DFT results

crystal, space group, theory, result
ZnInGeN3, Pna21, r2SCAN, density 6.45 g/cm³; energy above competing phases 24 meV/atom; cohesive energy 3.92 eV/atom
monoclinic Zn₆TeSe₄O₅(TeO₃), P2₁, r2SCAN+rVV10, density 5.10 g/cm³; energy above competing phases 79 meV/atom; cohesive energy 3.54 eV/atom
tetragonal Co₄NiGa₅, P4/m, r2SCAN, density 9.06 g/cm³; energy above competing phases 12 meV/atom; cohesive energy 4.00 eV/atom; states at Fermi level 0.28 per eV per atom
MnRu3Si4, R3, PBEsol, density 7.83 g/cm³; energy above competing phases 29 meV/atom; states at Fermi level 0.60 per eV per atom
monoclinic RhZn₃As₃, P2₁/m, r2SCAN+rVV10, density 6.69 g/cm³; energy above competing phases 96 meV/atom; cohesive energy 3.12 eV/atom; states at Fermi level 0.18 per eV per atom
MnAu6Zn, Cm, r2SCAN, density 16.07 g/cm³; energy above competing phases 19 meV/atom; cohesive energy 3.33 eV/atom; states at Fermi level 0.26 per eV per atom
orthorhombic PdTiO₂, Pmm2, r2SCAN+U, density 6.13 g/cm³; energy above competing phases 187 meV/atom
orthorhombic BiMoSbSe₅, Pbam, r2SCAN+rVV10, density 6.58 g/cm³; energy above competing phases 180 meV/atom; cohesive energy 3.44 eV/atom; states at Fermi level 0.23 per eV per atom
tetragonal AgGaSn₂Bi₄, I4̄2m, r2SCAN+rVV10, density 7.34 g/cm³; energy above competing phases 137 meV/atom; cohesive energy 2.78 eV/atom; states at Fermi level 0.13 per eV per atom
monoclinic Ti₂FeCoSi, Cm, r2SCAN, density 6.01 g/cm³; energy above competing phases 65 meV/atom; cohesive energy 5.20 eV/atom; states at Fermi level 0.63 per eV per atom
PdHfO4, Cmmm, r2SCAN, density 8.31 g/cm³; energy above competing phases 71 meV/atom; cohesive energy 5.69 eV/atom
orthorhombic FeIrSi, Pnma, r2SCAN, density 11.20 g/cm³; energy above competing phases 72 meV/atom; cohesive energy 5.92 eV/atom; states at Fermi level 0.15 per eV per atom
rhombohedral lithium beryllium phosphate, R3, r2SCAN, density 2.71 g/cm³; energy above competing phases -32 meV/atom; cohesive energy 5.58 eV/atom
rhombohedral BeAlAsTe, R3m, r2SCAN+rVV10, density 4.37 g/cm³; energy above competing phases 18 meV/atom; cohesive energy 3.82 eV/atom
orthorhombic Ga₂SiO₅, Pnma, r2SCAN, density 4.58 g/cm³; energy above competing phases 21 meV/atom; cohesive energy 5.48 eV/atom
monoclinic ordered GeSe₀.₅S₀.₅, Pm, r2SCAN+rVV10, density 4.76 g/cm³; energy above competing phases 54 meV/atom; cohesive energy 3.68 eV/atom
orthorhombic In₄Ga₃P₃Se₆, F222, r2SCAN+rVV10, density 5.03 g/cm³; energy above competing phases 64 meV/atom; cohesive energy 3.46 eV/atom
orthorhombic Cr₄Si₃, Pbcm, r2SCAN, density 5.56 g/cm³; energy above competing phases 64 meV/atom; cohesive energy 4.15 eV/atom; states at Fermi level 0.47 per eV per atom
monoclinic BaLa₂Ga₂As₄, Pc, r2SCAN, density 5.65 g/cm³; energy above competing phases 17 meV/atom; cohesive energy 4.26 eV/atom
triclinic arsenic monofluoride, P1, r2SCAN+rVV10, density 4.07 g/cm³; energy above competing phases 20 meV/atom; cohesive energy 3.48 eV/atom
CuHgSbSe3, Cc, r2SCAN+rVV10, density 7.09 g/cm³; energy above competing phases 46 meV/atom; cohesive energy 2.83 eV/atom
cubic Mg₂CoO₄, Fd3̄m, r2SCAN+U, density 3.96 g/cm³; energy above competing phases 138 meV/atom
orthorhombic Zr₃O₄NF, Amm2, r2SCAN, density 6.57 g/cm³; energy above competing phases 198 meV/atom; cohesive energy 7.03 eV/atom
trigonal CdGaAsO, P3̄, r2SCAN+rVV10, density 5.32 g/cm³; energy above competing phases 88 meV/atom; cohesive energy 3.51 eV/atom